Q: What does HSE06 give for the F_i–Se_Si center in elemental silicon (Si) (in its lowest form at each charge) (remark: it may have changed its form; a charge isn't stable at this strain)?
A: The change in defect formation energy at -2% biaxial strain in the (001) plane, most favorable orientation, charge state 0 is 134 meV, the change in defect formation energy at +2% biaxial strain in the (001) plane, most favorable orientation, charge state 0 is -340 meV and the change in defect formation energy at +1% strain under uniaxial stress along [110] for charge state 0, most favorable orientation is -128 meV.